orthorhombic BaLuAgSe2S in Cmcm by r2SCAN+SOC → spin-orbit split-off energy 0.22 eV, VB spin splitting 0.00 meV, valence-band spin-splitting strength αv 0.00 eV Å, CB spin splitting 0.00 meV, k-linear conduction-band spin-splitting coefficient 0.00 eV Å
monoclinic K3RhF6 in C2/m by r2SCAN+SOC → spin-orbit split-off energy 0.24 eV, VB spin splitting 0.00 meV, valence-band spin-splitting strength αv 0.00 eV Å, CB spin splitting 0.00 meV, k-linear conduction-band spin-splitting coefficient 0.00 eV Å
cubic NaBaYWO6 in F-43m by r2SCAN+SOC → spin-orbit split-off energy 0.017 eV, VB spin splitting 0.00 meV, CB spin splitting 0.00 meV
CsRb2IrH6 in Fm-3m by r2SCAN+SOC → spin-orbit split-off energy 0.61 eV, VB spin splitting 0.00 meV, valence-band spin-splitting strength αv 0.00 eV Å, CB spin splitting 0.00 meV, k-linear conduction-band spin-splitting coefficient 0.00 eV Å
Ca3GeO in Pnma by r2SCAN+SOC → spin-orbit split-off energy 0.15 eV, VB spin splitting 0.00 meV, valence-band spin-splitting strength αv 0.00 eV Å, CB spin splitting 0.00 meV, k-linear conduction-band spin-splitting coefficient 0.00 eV Å
monoclinic Cu2Ga2Te3S in C2 by r2SCAN+SOC → spin-orbit split-off energy 0.39 eV, VB spin splitting 11 meV, valence-band spin-splitting strength αv 0.55 eV Å, CB spin splitting 16 meV, k-linear conduction-band spin-splitting coefficient 0.82 eV Å
AgCuZnSiTe4 in I-4 by r2SCAN+SOC → spin-orbit split-off energy 0.57 eV, VB spin splitting 1 meV, valence-band spin-splitting strength αv 0.24 eV Å, CB spin splitting 0.00 meV, k-linear conduction-band spin-splitting coefficient 0.12 eV Å
YOBr in P4/nmm by r2SCAN+SOC → spin-orbit split-off energy 0.37 eV, VB spin splitting 0.00 meV, valence-band spin-splitting strength αv 0.00 eV Å, CB spin splitting 0.00 meV, k-linear conduction-band spin-splitting coefficient 0.00 eV Å
monoclinic Ag2Al2Te3Se in C2 by r2SCAN+SOC → spin-orbit split-off energy 0.54 eV, VB spin splitting 16 meV, valence-band spin-splitting strength αv 0.38 eV Å, CB spin splitting 0.00 meV, k-linear conduction-band spin-splitting coefficient 0.14 eV Å
Ba3TeO6 in Fm-3m by r2SCAN+SOC → spin-orbit split-off energy 0.018 eV, VB spin splitting 0.00 meV, valence-band spin-splitting strength αv 0.00 eV Å, CB spin splitting 0.00 meV, k-linear conduction-band spin-splitting coefficient 0.00 eV Å
monoclinic Cu2Ga2Te3Se in C2 by r2SCAN+SOC → spin-orbit split-off energy 0.45 eV, VB spin splitting 5 meV, valence-band spin-splitting strength αv 0.43 eV Å, CB spin splitting 10 meV, k-linear conduction-band spin-splitting coefficient 0.66 eV Å
Na2HfSe2S in C2/m by r2SCAN+SOC → spin-orbit split-off energy 0.38 eV, VB spin splitting 0.00 meV, valence-band spin-splitting strength αv 0.00 eV Å, CB spin splitting 0.00 meV, k-linear conduction-band spin-splitting coefficient 0.00 eV Å